Simulation summary

Al₆P₅As in P4̄m2, No. 115, +1.6% uniaxial strain along [001], other dimensions held by r2SCAN meta-GGA → strain energy 2.208 meV/atom, axial stress under uniaxial loading (tensile positive) 2.123 GPa
BaCaBeSb₂ in Cmc2₁, No. 36, +1.6% biaxial strain in the (100) plane, other dimensions held by r2SCAN meta-GGA → strain energy 4.205 meV/atom, ⟨σ∥⟩ (tension positive) 1.347 GPa
chalcopyrite magnesium silicon nitride, +3% biaxial strain in the (001) plane by vdW-DF2 → strain energy 11.19 meV/atom, ⟨σ∥⟩ (tension positive) 5.360 GPa
SiO2 in I-42d, +3% uniaxial strain along [110] by BKS (force field) (remark: doubtful) → strain energy 3.973 meV/atom, axial stress under uniaxial loading (tensile positive) 2.618 GPa
Rb₂TlInO₄ in P2/m, No. 10, +2% biaxial strain in the (010) plane, other dimensions held by TM → strain energy 7.098 meV/atom, ⟨σ∥⟩ (tension positive) 3.633 GPa
NaCl-type tin monoselenide, +2.4% uniaxial strain along [110], other dimensions held by DFT (PBEsol) → strain energy 4.392 meV/atom, axial stress under uniaxial loading (tensile positive) 2.184 GPa
Cs₂K₂Mg₄SbAs₃ in I4mm, No. 107, -0.75% biaxial strain in the (001) plane by PET-OMAD-S (machine-learned potential) → strain energy 0.466 meV/atom, ⟨σ∥⟩ (tension positive) -0.348 GPa
Ba₂AuSb in Fm3̄m, No. 225, +4.5% biaxial strain in the (001) plane, other dimensions held by PET-OMat-S+D3(BJ) (machine-learned potential) → strain energy 32.78 meV/atom, ⟨σ∥⟩ (tension positive) 3.121 GPa
CdSiN₂ in I4̄2d, No. 122, +1.2% biaxial strain in the (001) plane by DFT (PBEsol) → strain energy 2.104 meV/atom, ⟨σ∥⟩ (tension positive) 2.405 GPa
PbCd₃Se₃Te in Pmm2, No. 25, -1.5% biaxial strain in the (010) plane by DFT (PBEsol) → strain energy 2.040 meV/atom, ⟨σ∥⟩ (tension positive) -0.661 GPa
MgCdTe2 in P-4m2, -1.2% biaxial strain in the (001) plane by r2SCAN meta-GGA → strain energy 1.328 meV/atom, ⟨σ∥⟩ (tension positive) -0.488 GPa
Pb2CdSnSe4 in R3m, +1.6% uniaxial strain along [0001] by AM05 → strain energy 1.024 meV/atom, axial stress under uniaxial loading (tensile positive) 0.787 GPa
CaMnF₆ in R3̄, No. 148, +1.5% biaxial strain in the (0001) plane, other dimensions held by SevenNet-l3i5 (machine-learned potential) → strain energy 0.026 meV/atom, ⟨σ∥⟩ (tension positive) 0.023 GPa
CaZrGeO₅ in C2/c, No. 15, +1.6% biaxial strain in the (001) plane by rigid-ion Morse (force field) → strain energy 4.672 meV/atom, ⟨σ∥⟩ (tension positive) 3.355 GPa
FePtNi10 in C2/m, -2.4% uniaxial strain along [010], other dimensions held by SevenNet-0 (machine-learned potential) → strain energy 5.682 meV/atom, axial stress under uniaxial loading (tensile positive) -6.829 GPa
Ba₄P₂O in Cmce, No. 64, -1% biaxial strain in the (001) plane by optB88-vdW → strain energy 1.153 meV/atom, ⟨σ∥⟩ (tension positive) -0.592 GPa
Ga₃Al₃TeSe₂S₃ in P31m, No. 157, -1% biaxial strain in the (0001) plane by PET-OMat-S+D3(BJ) (machine-learned potential) → strain energy 1.848 meV/atom, ⟨σ∥⟩ (tension positive) -1.237 GPa
Pb₃Sn₃SeS₅ in Cm, No. 8, +1.5% biaxial strain in the (100) plane by DFT-LDA → strain energy 2.560 meV/atom, ⟨σ∥⟩ (tension positive) 1.053 GPa
AgSn₂ in Fm3̄m, No. 225, -0.8% biaxial strain in the (111) plane by DFT (PBEsol) → strain energy 0.348 meV/atom, ⟨σ∥⟩ (tension positive) 0.057 GPa
beta-silicon nitride, +1.12% shear strain between [0001] and [1-100] by r2SCAN meta-GGA → strain energy 0.445 meV/atom, shearing stress 1.225 GPa
LiAg₃I₄ in I4̄2m, No. 121, +1% biaxial strain in the (001) plane by DFT (PBEsol) → strain energy 0.339 meV/atom, ⟨σ∥⟩ (tension positive) 0.164 GPa
LuCuO2 in R-3m, -1% biaxial strain in the (10-10) plane by DFT (PBEsol) → strain energy 2.611 meV/atom, ⟨σ∥⟩ (tension positive) -2.958 GPa
Zn₅S₂Se₃ in Imm2, No. 44, +1.2% uniaxial strain along [010] by DFT (PBEsol) → strain energy 0.792 meV/atom, axial stress under uniaxial loading (tensile positive) 1.002 GPa
Ba4Ge3O10 in I4/mmm, +1.5% uniaxial strain along [110] by rigid-ion Morse (force field) → strain energy 1.973 meV/atom, axial stress under uniaxial loading (tensile positive) 3.158 GPa
LiInSSe in I2₁2₁2₁, No. 24, -3% uniaxial strain along [100] by PET-MAD-S 1.6 (machine-learned potential) → strain energy 1.680 meV/atom, axial stress under uniaxial loading (tensile positive) -0.711 GPa
rhombohedral BiAlO₃, +6.75% shear strain between [1-100] and [11-20] by DFT-LDA → strain energy 15.34 meV/atom, shearing stress 6.736 GPa
wurtzite beryllia in P6₃mc, No. 186, -1% uniaxial strain along [11-20] by DFT (PBEsol) → strain energy 0.969 meV/atom, axial stress under uniaxial loading (tensile positive) -4.033 GPa
Al₄N₃P in Pm, No. 6, +3% biaxial strain in the (001) plane by PET-OMAD-S (machine-learned potential) → strain energy 18.72 meV/atom, ⟨σ∥⟩ (tension positive) 7.720 GPa
Cd₂Hg₂SeS₂Te in Pm, No. 6, +2% uniaxial strain along [010], other dimensions held by Stillinger-Weber (force field) → strain energy 2.836 meV/atom, axial stress under uniaxial loading (tensile positive) 1.628 GPa
O3-NaCoO2 in R-3m, -2% biaxial strain in the (0001) plane by DFT-LDA → strain energy 9.398 meV/atom, ⟨σ∥⟩ (tension positive) -8.656 GPa
Zr₃GeO₈ in I4̄2m, No. 121, +1.5% shear strain between [001] and [110] by PET-OMat-S (machine-learned potential) → strain energy 0.229 meV/atom, shearing stress 0.413 GPa
MnCo in Pm3̄m, No. 221, +2.4% biaxial strain in the (110) plane by MEAM (force field) → strain energy 10.25 meV/atom, ⟨σ∥⟩ (tension positive) 5.724 GPa